First-principles data

BEEF-vdW on rev-vdW-DF2 geometries run on bare W(110), ordered monolayer of the thiol C7H8S (R-SH → RS* + ½ H2, R = benzyl), 4.04 molecules per nm², 2 per cell (remark: this kind of calculation missed its lab check; such changes were mostly too negative) finished: change in work function after coating (Δφ) = -1.47 eV
BEEF-vdW on rev-vdW-DF2 geometries run on pristine Co(0001), ordered monolayer of the thiol C11H24S (R-SH → RS* + ½ H2, R = undecyl), 3.81 molecules per nm², 1 per cell (remark: this kind of calculation missed its lab check; such changes were mostly too negative) finished: change in work function after coating (Δφ) = -1.57 eV
BEEF-vdW on rev-vdW-DF2 geometries run on bare TiN(100), ordered monolayer of the carboxylic acid C13H10O2 (R-COOH → RCOO* + ½ H2, R = biphenyl-4-yl), 3.74 molecules per nm², 1 per cell (remark: this kind of calculation missed its lab check; such changes were mostly too negative) finished: change in work function after coating (Δφ) = -0.03 eV
rev-vdW-DF2 run on pristine (111) face of Cu2O, ordered monolayer of the amine C4H11N (R-NH2 → RNH2*, R = butyl), 3.23 molecules per nm², 1 per cell (remark: this kind of calculation missed its lab check; such changes were mostly too negative; a non-stoichiometric surface may be more stable; includes a rearrangement of the surface) finished: Φ_coated − Φ_uncoated (step in E_vac at zero band bending) = -2.47 eV
rev-vdW-DF2 run on bare Cu(111), ordered monolayer of the alkyne C20H38 (R-C≡CH → RCC* + ½ H2, R = octadecyl), 5.21 molecules per nm², 2 per cell (remark: this kind of calculation missed its lab check; such changes were mostly too negative) finished: change in work function after coating (Δφ) = -1.92 eV
r²SCAN+rVV10 on rev-vdW-DF2 geometries run on bare monoclinic WO3(001) substrate, ordered monolayer of the amine C10H6F17N (R-NH2 → RNH2*, R = 1H,1H,2H,2H-perfluorodecyl), 1.84 molecules per nm², 1 per cell (remark: this kind of calculation missed its lab check; such changes were mostly too negative) finished: Φ_coated − Φ_uncoated (step in E_vac at zero band bending) = -0.51 eV
r²SCAN+rVV10 on rev-vdW-DF2 geometries run on (0001) surface of β-Si3N4 with OH and NH coverages of 6.0 and 6.0 nm⁻², ordered monolayer of the silanetriol C2H8O3Si (O-H* + R-Si(OH)3 → O-Si(OH)2R* + H2O, R = ethyl), 4 molecules per nm², 2 per cell (remark: this kind of calculation missed its lab check; such changes were mostly too negative; the silanes aren't cross-linked) finished: Φ_coated − Φ_uncoated (step in E_vac at zero band bending) = -1.65 eV
optB88-vdW on rev-vdW-DF2 geometries run on bare anatase TiO2(101), ordered monolayer of the carboxylic acid C5H10O2 (R-COOH → RCOO* + H*, R = butyl, H* on a surface anion), 5.17 molecules per nm², 2 per cell (remark: this kind of calculation missed its lab check; such changes were mostly too negative; protons moved, so the layer isn't quite the equation's product) finished: Φ_coated − Φ_uncoated (step in E_vac at zero band bending) = -1.55 eV
r²SCAN+rVV10 on rev-vdW-DF2 geometries run on pristine Mo(110), ordered monolayer of the phosphonic acid C12H27O3P (R-PO(OH)2 → RPO3H* + ½ H2, R = dodecyl), 4.77 molecules per nm², 1 per cell (remark: this kind of calculation missed its lab check; such changes were mostly too negative) finished: change in work function after coating (Δφ) = -2.84 eV
BEEF-vdW on rev-vdW-DF2 geometries run on bare (0001)-oriented α-Al2O3 substrate, ordered monolayer of the amine C8H19N (R-NH2 → RNH2*, R = octyl), 2.56 molecules per nm², 1 per cell (remark: this kind of calculation missed its lab check; such changes were mostly too negative) finished: Φ_coated − Φ_uncoated (step in E_vac at zero band bending) = -1.83 eV
optB88-vdW on rev-vdW-DF2 geometries run on bare Au(111), ordered monolayer of the phosphonic acid C8H19O3P (R-PO(OH)2 → RPO3H* + ½ H2, R = octyl), 3.43 molecules per nm², 1 per cell (remark: this kind of calculation missed its lab check; such changes were mostly too negative; noisy by about 0.05 eV; without the herringbone reconstruction) finished: change in work function after coating (Δφ) = -0.80 eV
r²SCAN+rVV10 on rev-vdW-DF2 geometries run on bare monoclinic HfO2(001) substrate, ordered monolayer of the phosphonic acid C4H11O3P (R-PO(OH)2 → RPO3H* + H*, R = butyl, H* on a surface anion), 3.79 molecules per nm², 1 per cell (remark: this kind of calculation missed its lab check; such changes were mostly too negative; includes a rearrangement of the surface) finished: Φ_coated − Φ_uncoated (step in E_vac at zero band bending) = -1.59 eV